DFT results

Q: What does HSE06 give for Si_Ti in a stack of (010)-oriented m-HfO$_{2}$ between (001)-oriented TiN electrodes with an O excess of 3.7 nm⁻² (electrode termination layer at interface 1, bonded to 5 N and 1 O atoms, sheet density 9.4×10¹³/cm²) (remark: one site in one model; a hybrid's energy for a metal is a doubtful reference; not checked against measurements)?
A: The defect formation energy at the Fermi level of the electrode, relative to Si and hcp Ti is 3.12 eV.

Q: What does GGA-PBEsol give for interstitial chlorine in a monoclinic ZrO$_{2}$(010) stack between TiN(001) electrodes, enriched by 5.5 O per nm² (2.3 angstrom from the electrode's outer atomic plane at interface no. 1, 9.2×10¹³ per square centimetre) (remark: one site in one model; not checked against measurements)?
A: The formation energy at the metal gate Fermi level, chemical potential from Cl$_{2}$ molecules is 0.10 eV.

Task: estimate the r²SCAN result for an nitrogen vacancy in a stack of a-Al$_{2}$O$_{3}$ between two TiN(001) electrodes (in the electrode, 4.2 Å from interface 1, coordinated by 6 Ti, 8.6×10¹³ cm⁻²) (remark: one site in one model; not checked against measurements).
Answer: formation energy at the metal gate Fermi level, chemical potential from N$_{2}$ molecules 2.93 eV

Q: What does r²SCAN give for Al substituting for Hf in a TaN(001)/monoclinic HfO$_{2}$(001)/TaN(001) stack (distance to the outermost electrode plane 8.8 Å, interface 2, in HfO$_{2}$ (monoclinic), coordination 7 O, sheet density 7.5×10¹³ cm⁻²) (remark: one site in one model; far spins add noise; not checked against measurements)?
A: The defect formation energy with E$_{F}$ at the electrode's Fermi level, referenced to bulk fcc Al and hcp Hf is 1.52 eV.